DFT results

- monoclinic PtPdNi₂SiGe₃ (Pm): DFT-LDA (remark: doubtful: it includes the strain energy of another functional's geometry) PtPdNi₂Ge₄–PtPdNi₂Si₄ mixing energy (Pm endmembers as reference) 5.695 meV per atom